DFT results

Li2AuSb (space group F-43m), r2SCAN structure / LAK + Boltzmann transport with a constant mean free path (remark: not checked against measurements; the lattice has imaginary phonons at 295 K in one or more functionals) / three-axis average of the transverse orbital MR at a field-mean free path product of 100 T nm: 7.3 % / three-axis average of the transverse orbital MR at a field-mean free path product of 1000 T nm: 290 % / orbital contribution to the longitudinal magnetoresistance at Bλ = 100 T nm, averaged over x, y and z: 6.6 % / orbital contribution to the longitudinal magnetoresistance at Bλ = 1000 T nm, averaged over x, y and z: 150 %